Calculations on the gas-phase silylation Hf(N(CH3)2)4 + Si2H6 → Hf(N(CH3)2)3(SiH3) + SiH3N(CH3)2 with ωB97X-D3(BJ) yield an interatomic distance R(Hf-Si) of the newly created bond in the first product of 2.74 Å, a Mayer's bond order for the new hafnium-silicon bond in the first-listed product of 0.91, a partial atomic charge (Hirshfeld) on Hf in product 1 of 0.59 e, a Si-N bond length in the second product (bond formed by the reaction) of 1.72 Å, a Mayer's bond order for the new silicon-nitrogen bond in the second-listed product of 1.11 and a Hirshfeld atomic charge of Si in the second reaction product of 0.34 e.